Calculated properties

orthorhombic zinc silicon nitride(100) surface, thickness t = 10.5 Å / PET-OMat-S (machine-learned potential) / γ$_{surf}$ 1.9 J m-2
NbSiAs [P4/nmm], (100) surface, 7.0 Å film / DFT (PBE) / γ$_{surf}$ 1.8 J m-2